DFT results

TaWC$_{2}$ (R$\bar{3}$m) by r²SCAN+rVV10 => volume 11 Å³ per atom
Bi$_{2}$HgSe$_{4}$ (C2/m) by HSE => calculated least direct gap 1.23 eV